AM05 predicts that NaHg₃ (#221) (using the NaPb₃ cell parameters) (remark: doubtful) has an average Fermi velocity of 9.318 10⁵ m/s.
GGA-PBEsol gives In2Pb (Fm-3m) (on the lattice of Mg2Pb) an average Fermi velocity of 10.26 10⁵ m/s, a direction-averaged Drude plasma frequency of 5.699 eV and a ρ × λ (directional average) of 18.24 10⁻¹⁶ Ω m².
r²SCAN predicts that Ta₂MoLi (#225) (remark: doubtful) has an average Fermi velocity of 3.992 10⁵ m/s.
GGA-PBEsol gives ZnSiP2 (P4/mmm) (remark: doubtful) an average Fermi velocity of 9.979 10⁵ m/s.
GGA-PBEsol predicts that Ni₂NBr (#156) (remark: doubtful) has an average Fermi velocity of 2.337 10⁵ m/s.
r²SCAN gives NbAs (#186) an average Fermi velocity of 2.268 10⁵ m/s and a total-energy difference E − E_I41md of 806.7 meV/atom.
r²SCAN predicts that TiS (#187) has an average Fermi velocity of 2.483 10⁵ m/s.
r²SCAN gives Ag (Fm-3m) an average Fermi velocity of 14.65 10⁵ m/s, a G_VRH of 30.46 GPa, an isotropic Young's modulus in the Voigt–Reuss–Hill (VRH) scheme of 83.32 GPa, an elastic stiffness c11 of 126.5 GPa, an elastic stiffness c12 of 94.11 GPa and an elastic stiffness c44 of 46.47 GPa. When Ag (Fm-3m) is measured, the shear modulus is 30 GPa (fcc), the Young's modulus is 78 GPa, the C11 is 124 GPa (fcc, 298 K), the C12 is 97.3 GPa and the C44 is 44.3 GPa (single crystal, 293 K, ultrasonic).
GGA-PBEsol predicts that IrCo₂Al (#71) has an average Fermi velocity of 2.300 10⁵ m/s, a near-EF spin polarization of -53.50 % and a maximum spin magnetic moment on a single atom of 1.537 μB.
GGA-PBE predicts that B2 TiRu (#221) (remark: doubtful) has an average Fermi velocity of 6.331 10⁵ m/s.
r²SCAN predicts that dhcp Al (P63/mmc) (started as P63/mmc) (remark: doubtful) has an average Fermi velocity of 13.77 10⁵ m/s.
LDA gives InAlNSb (#160) (-1% isotropic strain within the (0001) plane) (remark: doubtful) an average Fermi velocity of 4.192 10⁵ m/s and a strain energy per atom of 1.749 meV/atom.